First-principles data

| formula | symmetry | system | method | remark | result |
|---|---|---|---|---|---|
| YAgSn₂S₄ | P2/m | - | DFT-LDA | - | VRH shear modulus G 28.97 GPa; isotropic Young's modulus in the Voigt–Reuss–Hill (VRH) scheme 76.97 GPa; ν (Hill average) 0.329; longitudinal acoustic velocity (polycrystalline average) 4.584 km s⁻¹; transverse wave speed cT in a polycrystalline solid 2.317 km s⁻¹ |
| Zr₂MgIn | I4/mmm | - | DFT (PBEsol) | - | volume per atom 21 Å3/atom |
| ScGa₂AlN₄ | Amm2 | ε_[100] = -0.75%, uniaxial | evGW0@r2SCAN | - | calculated band gap 3.8 eV |
| In₂GaSb₃ | I4̄m2 | - | DFT (PBEsol) | - | VRH shear modulus G 22.87 GPa; isotropic Young's modulus in the Voigt–Reuss–Hill (VRH) scheme 58.71 GPa; elastic stiffness constant C11 79.05 GPa; elastic stiffness constant C12 21.27 GPa; elastic stiffness constant C13 34.80 GPa; elastic stiffness constant C33 66.61 GPa |
| CaZn2WO6 | R3 | - | r2SCAN+D3(BJ) | - | average high-frequency dielectric constant 4.505; mean long-wavelength refractive index 2.123; birefringence n∥ − n⊥ relative to the optic axis -0.049 |
| RbVTe3 | C2221 | on the lattice of CsVTe3 | r2SCAN meta-GGA | doubtful | DOS within ~0.2 eV of EF 0.256 states/eV per atom |
| Mg₃Cu₂Se₅ | R3̄m | - | MACE-MPA-0 (machine-learned potential) | - | volume per atom 20 Å3/atom |
| PtIr2Cu3 | P-6m2 | +2.25% biaxial strain in the (0001) plane, other dimensions held | r2SCAN meta-GGA | - | DOS within ~0.2 eV of EF 1.134 states/eV per atom; ΔE vs. the undeformed cell 24.26 meV per atom; avg. in-plane stress (+ = tension) 11.94 GPa |
| Mg2PtAuGa | C2/c | - | rev-vdW-DF2 | doubtful: it includes the strain energy of another functional's geometry | alloy formation enthalpy from the Immm parent compounds Mg₂Pt₂Ga and Mg₂Au₂Ga -3.832 meV per atom |
| Ru₅Ge | P2/m | - | r2SCAN meta-GGA | - | volume per atom 14 Å3/atom |
| PbCdSn₂Se₄ | C2/m | ε_biax = +3% in the (010) plane, all other strains zero | DSH+SOC | - | calculated band gap 0.6 eV |
| Ca₂AlNbO₆ | I4/m | - | r2SCAN meta-GGA | - | volume per atom 11 Å3/atom |
| Sn₃PtS₄Se₂Te₂ | P1 | - | r2SCAN+D3(BJ) | - | average distance from Sn to its 6 nearest neighbors 2.691 Å |
| hexagonal close-packed Al | - | ε_[0001] = +0.8%, uniaxial | DFT (PBEsol) | without LO-TO splitting | ω_max(Γ) 311 cm^-1 |
| LuCN2F | Cmcm | - | HSE06 hybrid DFT | - | calculated smallest direct gap 4.246 eV |
| SnMoSe₄ | Cm | - | HSE06 hybrid DFT | - | DOS within ~0.2 eV of EF 0.322 states/eV per atom |